First-principles data

formula; method; S-wave velocity of the polycrystalline material [km/s]; Debye temperature from elastic constants [K]; experimental value
bcc antimony; PBEsol; 1.864; 210.5; Sb (R-3m): transverse speed of sound = 1.8 km/s (295 K), Debye temperature = 200 K (calorimetric, heat capacity Debye fit)